Q: What does PBE give for a (001)-oriented surface of lutetium niobium oxide (LuNbO4) in No. 4 (d_slab = 16.0 Å)?
A: The electron affinity (EA) is 1.3 eV.

Experiment gives BaO (Fm-3m) an electron affinity of 1 eV.
Q: What does HSE06@PBE give for the (110) surface of rock-salt BaO in Fm-3m (5.9 Å film)?
A: The electron affinity (EA) is 1.4 eV.